C10H24Cu2N4O8 [P-1, No. 2]
functional: HSE06+D3(BJ)
remark: not the ground state; doubtful
hole effective mass (harmonic mean over directions): 2.761 m0

Sc2GeO5 [C2/c, No. 15], under uniaxial strain of +2% in the [010] direction
functional: HSE06
remark: doubtful
hole effective mass (harmonic mean over directions): 1.460 m0

Y2TaNbO8 [Pnc2], at 12 GPa
functional: r2SCAN
remark: doubtful
hole effective mass (harmonic mean over directions): 3.712 m0

Ga7AlTe3Se5 [P3m1], +1.5% biaxial strain in the (0001) plane
functional: r2SCAN+D3(BJ)
hole effective mass (harmonic mean over directions): 0.276 m0
total energy per atom referenced to zero strain: 3.847 meV per atom
average in-plane stress (σxx + σyy)/2 (tensile > 0): 1.578 GPa

CSe [Pnma, No. 62]
functional: r2SCAN+rVV10
remark: doubtful
hole effective mass (harmonic mean over directions): 2.006 m0

NiCdF6 [R-3, No. 148]
functional: r2SCAN
remark: doubtful
hole effective mass (harmonic mean over directions): 4.210 m0

BaYLiTe3 [P2_1/m, No. 11]
functional: r2SCAN
remark: doubtful
hole effective mass (harmonic mean over directions): 0.651 m0

C2I4O2Pt2 [C2/c, No. 15], P = 2 GPa
functional: rev-vdW-DF2
hole effective mass (harmonic mean over directions): 1.577 m0

NaAgTlAlS4 [I-4]
functional: LMBJ
hole effective mass (harmonic mean over directions): 1.853 m0

Au2N2C2SO [Pm, No. 6]
functional: PBEsol+D3
remark: doubtful
hole effective mass (harmonic mean over directions): 0.949 m0

Bi2CN2O2 [P6_3/mmc, No. 194]
functional: SCAN
hole effective mass (harmonic mean over directions): 1.681 m0

CdPb4SSe4 [I4/m], on the lattice of MgPb4SSe4
functional: PBEsol
hole effective mass (harmonic mean over directions): 0.233 m0

CuMg2GaTe4 [I-42m, No. 121]
functional: PBEsol
hole effective mass (harmonic mean over directions): 0.257 m0

K2ZnGeSe4 [P4/nbm, No. 125]
functional: PBEsol
hole effective mass (harmonic mean over directions): 0.902 m0

ZnAl2Se4 [R-3m]
functional: rev-vdW-DF2
hole effective mass (harmonic mean over directions): 0.667 m0

GaBN2 [Aem2, No. 39], same cell size and shape as AlBN2
functional: LDA
remark: doubtful
hole effective mass (harmonic mean over directions): 1.093 m0

InScN2 [P3m1]
functional: r2SCAN
remark: doubtful
hole effective mass (harmonic mean over directions): 0.297 m0

Sr2CdZnO2S2 [P3m1, No. 156]
functional: BLYP
hole effective mass (harmonic mean over directions): 0.599 m0

orthorhombic Bi2Se3 [Pnma], +1.5% biaxial strain in the (001) plane, other dimensions held
functional: r2SCAN
hole effective mass (harmonic mean over directions): 0.561 m0
total energy per atom referenced to zero strain: 2.278 meV per atom
average in-plane stress (σxx + σyy)/2 (tensile > 0): 0.828 GPa
expt.: unstrained Bi2Se3 (R-3m): hole mass 0.12 m_e

BaPbHf2O6 [Pmm2, No. 25], [001]–[010] shear strain: +4.5%
functional: vdW-DF-cx
remark: doubtful
hole effective mass (harmonic mean over directions): 1.574 m0

CTe2 [P4_2/mnm, No. 136], P = 1.5 GPa
functional: TASK
hole effective mass (harmonic mean over directions): 0.396 m0

LaCr2AlO6 [R3]
functional: PBEsol
remark: not the ground state; doubtful
hole effective mass (harmonic mean over directions): 3.369 m0

Ba2P2O7 [C2/m, No. 12]
functional: r2SCAN
remark: doubtful
hole effective mass (harmonic mean over directions): 2.878 m0

SrCaSn2O6 [P4/mmm, No. 123]
functional: PBEsol
remark: doubtful
hole effective mass (harmonic mean over directions): 0.987 m0

KAgO2 [Pmmm, No. 47]
functional: PBEsol
hole effective mass (harmonic mean over directions): 1.618 m0

Cs2GeClBr3 [Immm, No. 71], -3% (001) biaxial strain, out-of-plane dimension fixed
functional: vdW-DF-C09
hole effective mass (harmonic mean over directions): 0.148 m0

C3F3BrN2S3 [P2_1/m, No. 11], same cell size and shape as C3H3BrN2S3
functional: rVV10
remark: doubtful
hole effective mass (harmonic mean over directions): 1.840 m0

K2SrCdSb2 [P-4m2, No. 115], same cell size and shape as Rb2SrCdSb2
functional: PBEsol
remark: doubtful
hole effective mass (harmonic mean over directions): 0.292 m0

AuInS2 [P4_2/m, No. 84]
functional: MGGAC
remark: doubtful
hole effective mass (harmonic mean over directions): 1.592 m0

Pb4H6Cl10Si4 [P-1, No. 2], P = 1.5 GPa
functional: LDA
remark: doubtful
hole effective mass (harmonic mean over directions): 4.659 m0

LiBi4Nb3O14 [C2/c, No. 15], [001]–[010] shear strain: +1.5%
functional: PBEsol
hole effective mass (harmonic mean over directions): 1.200 m0
total energy per atom referenced to zero strain: 0.532 meV per atom
τ_shear: 0.847 GPa

KSrBi [P4/nmm]
functional: PBEsol
remark: doubtful
hole effective mass (harmonic mean over directions): 1.223 m0